Computed values

Sr3Ca3As4P2 [P-62m] was studied in DFT-r2SCAN, where its Kurtz–Perry effective second-harmonic generation coefficient d<sub>KP</sub> equals 3.12 pm/V, its maximum SHG coefficient d for parallel pump and harmonic polarizations equals 4.52 pm/V and its nonlinear optical Miller delta δ<sub>M</sub> equals 0.012 pm/V.

beta-CoB<sub>4</sub>O<sub>7</sub> (at a temperature of 600 K) was studied in r2SCAN+U, where its κ<sub>L</sub> equals 10 W m-1 K-1, its phonon thermal conductivity of the isotopically pure crystal equals 10 W m-1 K-1, its lattice thermal conductivity κ<sub>L</sub> for 100 nm grains equals 7.4 W m-1 K-1, its lattice thermal diffusivity α<sub>L</sub> equals 2.3 mm²/s, its C<sub>V</sub>/V equals 4.36 MJ/(m³ K) and its mode-heat-capacity-weighted average anharmonic linewidth as a percentage of frequency equals 1.9.

Within DFT-r2SCAN, Zr4C3N [Pm-3m] is found to have a nearest-neighbour bond length d(Zr–C) of 2.34 Å and a nearest-neighbour bond length d(Zr–N) of 2.34 Å.

silver tungsten oxide (Ag<sub>2</sub>W<sub>2</sub>O<sub>7</sub>) [P-1] (at a temperature of 300 K) was studied in DFT-r2SCAN, where its median mean free path Λ of thermal energy carriers equals 6.8 nm, its median group velocity of heat-carrying phonons equals 1.8 km/s and its median relaxation time of heat-carrying phonons equals 3.9 ps.

rubidium indium telluride (RbInTe<sub>2</sub>) [I4/mcm] (at a temperature of 300 K) was studied in r2SCAN+rVV10, where its median mean free path Λ of thermal energy carriers equals 16 nm, its median group velocity of heat-carrying phonons equals 1.3 km/s and its median relaxation time of heat-carrying phonons equals 13 ps.

Free holes in calcium boride (CaB<sub>6</sub>) [Pm-3m] was studied in r2SCAN+SOC (remark: The undoped crystal's own electrons and holes change the coefficient by 10 μV/K or more up to 10²⁰ per cm³ at 300 K, up to 10²⁰ at 600 K and up to 10²⁰ at 900 K, and the second set's often at heavier doping and lower temperature too. Those values hang on the overlap, and on giving electrons and holes the same relaxation time. r2SCAN can close a real gap. HSE06 gives these bands a gap of 0.37 eV), where its peak relaxation-time-normalized power factor at 300 K equals 11 ×10¹⁰ W/(m K² s), its peak relaxation-time-normalized power factor at 600 K equals 36 ×10¹⁰ W/(m K² s) and its peak relaxation-time-normalized power factor at 900 K equals 64 ×10¹⁰ W/(m K² s).

Within r2SCAN+U, barium vanadium oxide (BaV<sub>4</sub>O<sub>9</sub>) [P2/c] (at a temperature of 600 K) is found to have a κ<sub>L</sub> of 2.0 W m-1 K-1, a phonon thermal conductivity of the isotopically pure crystal of 2.0 W m-1 K-1, a lattice thermal conductivity κ<sub>L</sub> for 100 nm grains of 1.8 W m-1 K-1, a lattice thermal diffusivity α<sub>L</sub> of 0.65 mm²/s, a C<sub>V</sub>/V of 3.16 MJ/(m³ K) and a mode-heat-capacity-weighted average anharmonic linewidth as a percentage of frequency of 4.2.

Electrons in Mg6Sn2Si [Immm] was studied in HSE06+SOC, where its absolute Seebeck coefficient S(T = 300 K) at doping level N = 1e+18 cm⁻³ equals -475 μV K⁻¹, its absolute Seebeck coefficient S(T = 300 K) at doping level N = 1e+19 cm⁻³ equals -291 μV K⁻¹, its absolute Seebeck coefficient S(T = 300 K) at doping level N = 1e+20 cm⁻³ equals -146 μV K⁻¹ and its absolute Seebeck coefficient S(T = 300 K) at doping level N = 1e+21 cm⁻³ equals -39 μV K⁻¹.